We ran r²SCAN+rVV10 on the reaction Ru(tmm)(CO)3 → Ru(tmm)(CO)2* + CO* (Ru(tmm)(CO)3 = tricarbonyl(trimethylenemethane)ruthenium) at a full inhibitor layer of diethyl disulfide (bound by Et2S2 → 2 C2H5S*; 2.8 per nm²) on clean TiN(100) surface (slab cell with a surface area of 1.78 nm²) (remark: not checked against measurements; its electronic state is in doubt) and found that its activation energy from the adsorbed state is 2.46 eV.
We ran ωB97M-V//r²SCAN+rVV10 on the reaction O-H* + RuCp2 → O-Ru(C5H5)* + CpH (RuCp2 = bis(cyclopentadienyl)ruthenium) on m-HfO₂(1̄11) with surface hydroxyls present as bridging OH (2.3 nm⁻²) and terminal OH (2.3 nm⁻²) (slab cell with a surface area of 1.31 nm²) (remark: r2SCAN+rVV10 missed its lab check on barriers; the reference surface relaxed to a lower form) and found that its activation energy from the adsorbed state is 2.28 eV and its transition-state energy relative to the separated reactants is 1.36 eV.
We ran optB88-vdW//r²SCAN+rVV10 on the reaction C3H8N* + H2O → NMe3 + OH* at a full inhibitor layer of trimethylamine (bound by NMe3 → C3H8N* + ½ H2; 3.2 per nm²) on pristine Ru(0001) (slab cell with a surface area of 1.57 nm²) (remark: r2SCAN+rVV10 missed its lab check on layers' densities and losses; includes a rearrangement of the surface) and found that its activation energy from the adsorbed state is 0.95 eV.
When the reaction N-H* + Hf(NEtMe)4 → N-Hf(NEtMe)3* + HNEtMe (Hf(NEtMe)4 = tetrakis(ethylmethylamido)hafnium) on (101) surface of α-cristobalite SiO₂ at a coverage of 4.9 NH₂ nm⁻² (slab cell with a surface area of 1.63 nm²) is calculated with HSE06-D3(BJ)//r²SCAN+rVV10 (remark: r2SCAN+rVV10 missed its lab check on barriers; the slab has a lower form; the surface is metastable, as it has a lower form), the activation energy from the adsorbed state is 0.44 eV and the transition-state energy relative to the separated reactants is -0.52 eV.